Computed values

- a regular Si-Si bond with added H near the interface of SiO2 on Si(001) (model 2), 1.9 Å into the Si from interface 1: TASK (remark: one site in one model; shallow levels aren't counted; the passivant doesn't stay bonded at the defect; the defect moves or rebonds away from this site; includes a wider rearrangement of the stack) stable charge state at the Si VBM 1 e, stable defect charge at the n-type limit of the Si gap (EF = E_CBM) -1 e
- trivalent Si center back-bonded to two Si atoms and one O atom near the interface of Si(001)/SiO2/HfO2, interface 4 (lower Si(001) face in contact with SiO2), 0.5 Å into the Si: TASK (remark: one site in one model; shallow levels aren't counted) stable charge state at the Si VBM 0.00 e, stable defect charge at the n-type limit of the Si gap (EF = E_CBM) -1 e
- near-interface N dangling bond back-bonded to two Si for Si3N4 on Si(111), 0.8 Å from interface 1 on the amorphous Si3N4 side: HISS (remark: one site in one model; shallow levels aren't counted) stable charge state at the Si VBM 0.00 e, stable defect charge at the n-type limit of the Si gap (EF = E_CBM) -1 e
- H interstitial close to the Si(001)/Si4O5N2 interface, 1.9 Å inside a-Si4O5N2 from interface 2, coordinated by 1 N (q = +1) or 1 Si (q = -1): HISS (remark: one site in one model; shallow levels aren't counted; its depth differs with its charge) stable charge state at the Si VBM 1 e, stable defect charge at the n-type limit of the Si gap (EF = E_CBM) -1 e